With PBEsol on HSE06 geometries, we obtain for the Hf_Al–Zr_Al pair in aluminium nitride (AlN) (charge -1, spin 1/2, about Cs symmetry, nucleus: Al with 4 N at 1.85 to 1.90 Å, 4.12 Å from the atom with the most spin, mean of 2 alike) (remark: the isotropic part lacks core polarization) a ²⁷Al isotropic hyperfine coupling constant of -1.82 MHz and a ²⁷Al anisotropic hyperfine constant b (A∥ = a + 2b) of 1.65 MHz.
With r2SCAN on HSE06 geometries, we obtain for the point defect Hf_Al in theta-aluminum(III) oxide (charge 0, spin 1/2, on the Al site with 6 O at a mean 1.93 Å, about Cs symmetry, nucleus: Al with 6 O at 1.81 to 1.99 Å, 3.05 Å from the atom with the most spin, mean of 2 alike) (remark: the isotropic part lacks core polarization) a ²⁷Al isotropic hyperfine coupling constant of 67.6 MHz and a ²⁷Al anisotropic hyperfine constant b (A∥ = a + 2b) of 1.74 MHz.